DFT results

Task: estimate the r2SCAN+rVV10 result for rubidium silver lead chloride (RbAgPb2Cl7) [I-4m2].
Answer: volume per atom 29 Å³ per atom

Task: estimate the r2SCAN+U result for V4O3F9 [P1].
Answer: volume per atom 13 Å³ per atom

Task: estimate the r2SCAN result for Y2MgPt3Si4 [P-4m2].
Answer: volume per atom 18 Å³ per atom

Q: What does r2SCAN give for MoCr2Rh5 [I4/mmm]?
A: The volume per atom is 14 Å³ per atom.

Q: What does r2SCAN+U+rVV10 give for MnMo2O8 [P-1]?
A: The volume per atom is 13 Å³ per atom.

Q: What does r2SCAN+rVV10 give for silver lead plutonium bromide (Ag2PbPuBr8) [P-1]?
A: The volume per atom is 31 Å³ per atom.

Q: What does r2SCAN give for TiMn4Ga [C2/m]?
A: The volume per atom is 15 Å³ per atom.

Task: estimate the r2SCAN result for intermetallic LaMg2NiAl [P4/mmm].
Answer: volume per atom 22 Å³ per atom

Task: estimate the r2SCAN result for HfNi2Si2 [I4/mmm].
Answer: volume per atom 13 Å³ per atom

Task: estimate the r2SCAN result for strontium palladium aluminum germanide (Sr2Pd4AlGe3) [P-4m2].
Answer: volume per atom 20 Å³ per atom

Q: What does r2SCAN give for intermetallic Ta4Nb3W [P4/mmm]?
A: The volume per atom is 18 Å³ per atom.

Task: estimate the r2SCAN+rVV10 result for AgGe3Te4 [Imm2].
Answer: volume per atom 26 Å³ per atom

Task: estimate the r2SCAN result for Nb5Au [Cmmm].
Answer: volume per atom 18 Å³ per atom

Task: estimate the r2SCAN result for nickel indium arsenide (Ni6InAs) [P4/mmm].
Answer: volume per atom 12 Å³ per atom

Q: What does r2SCAN give for intermetallic Y6Rh2In [Immm]?
A: The volume per atom is 26 Å³ per atom.

Q: What does r2SCAN+rVV10 give for C22H29BO4 [P1]?
A: The volume per atom is 9 Å³ per atom.

Q: What does r2SCAN give for intermetallic BaMg3Cu [Pm-3m]?
A: The volume per atom is 27 Å³ per atom.

Q: What does r2SCAN give for intermetallic La2Rh4In3 [Cmce]?
A: The volume per atom is 21 Å³ per atom.

Q: What does r2SCAN give for lithium iridium oxide (Li3IrO4) [C2/m]?
A: The volume per atom is 9 Å³ per atom.

Task: estimate the r2SCAN result for rubidium silver calcium fluoride (RbAg3Ca4F12) [Im-3].
Answer: volume per atom 16 Å³ per atom

Task: estimate the r2SCAN result for barium platinum gold oxide (Ba5PtAu2O) [Cmc2_1].
Answer: volume per atom 35 Å³ per atom

Task: estimate the r2SCAN+rVV10 result for AmO2(IO3)2 [P21/c].
Answer: volume per atom 16 Å³ per atom

Q: What does r2SCAN give for Zr3Ru2IrGa3 [P-62m]?
A: The volume per atom is 17 Å³ per atom.

Q: What does r2SCAN+rVV10 give for intermetallic Pd2PtBi6 [P-31m]?
A: The volume per atom is 27 Å³ per atom.